Calculated properties

According to LDA on r2SCAN+rVV10 geometries, a free-standing (111) film of 5 cation layers cut from polar orthorhombic (Pca21) HfO2 (polar axis c, with 5 H2O taken up on each face per 45 Å² cell) (remark: not checked against measurements; includes the effect of the field from its faces' net charge) has an excess energy per surface area (mean of both faces, relative to the crystal and free H2O at 0 K) of -0.934 J/m² and an energy relative to the bulk monoclinic (P21/c) phase and free H2O at 0 K of -213.2 meV per cation.

According to r2SCAN+rVV10, a T-phase (P42/nmc) Hf0.5Zr0.5O2 (101) film with 2 layers of metal ions and vacuum on both sides (indexed on a 3.6 × 3.6 × 5.2 Å cell, Hf and Zr in alternate planes, in-plane lattice relaxed, with areas as cut, bare) (remark: not checked against measurements; the film left that phase as it relaxed, and what it became depends on the search) has an excess energy per surface area (mean of both faces, relative to the crystal) of 1.060 J/m², an energy relative to the bulk monoclinic (P21/c) phase of 840.4 meV per cation and a magnitude of the difference between its faces' vacuum levels of 0.00 eV.

At the one-shot HSE06 on r2SCAN+rVV10 orbitals and geometries level, a free-standing (-101) slab of monoclinic (P21/c) ZrO2 with 4 cation layers (clean surface) (remark: not checked against measurements; the film left that phase as it relaxed, and what it became depends on the search) shows an excess energy per surface area (mean of both faces, relative to the crystal) of 1.275 J/m² and an energy relative to the bulk monoclinic (P21/c) phase of 703.7 meV per cation.